Computed values

| Crystal | Case | Theory | Remark | Result |
|---|---|---|---|---|
| reconstruction of clean monoclinic HfO2(001) in which 2 Cl were then put in place of O at 0.9 per nm² | recoil ejection of Cl from the surface, 1.06 nm² slab at 0 K, outermost Cl with 1 bond to substrate Hf, launched at 6.837 eV along the outward normal, single run | r²SCAN molecular dynamics | the fragment may still share charge with the slab where its flight was stopped | force pulling the Cl back (at 82.98 fs) 0.45 eV/Å |
| GaN(0001), with three Cl for every four top Ga atoms | recoil ejection of Cl from the surface, kick along the outward normal to the Cl atom, which has 1 Cl-Ga bond to the surface and is outermost, 1.05 nm² cell at 0 K, one trajectory after a recoil of 4.642 eV | r²SCAN molecular dynamics | - | force pulling the Cl back (at 10.46 fs) 2.40 eV/Å; force pulling the Cl back (at 23.32 fs) 1.98 eV/Å; force pulling the Cl back (at 38.99 fs) 1.36 eV/Å; force pulling the Cl back (at 55.83 fs) 0.94 eV/Å; force pulling the Cl back (at 75.48 fs) 0.39 eV/Å |